compound & case & theory & remark & ΔG‡(25 °C, largest rise from reactants or any earlier minimum) [kJ mol⁻¹] \\
\hline
HF attack with Si–N bond breaking at the Si(OH)$_{2}$-NH site of a Si(OH)$_{2}$NH(SiH$_{2}$NH) ring cluster representing silicon nitride in aqueous medium & 1 M etchant, 3 more waters treated explicitly, associative channel, distinct from the lowest-lying path found & LC-ωPBE-D3(BJ)/SMD//B3LYP-D4 & this method missed its lab check; ωB97M-V's Si-N barriers are far below those from measured etch rates & 25.6 \\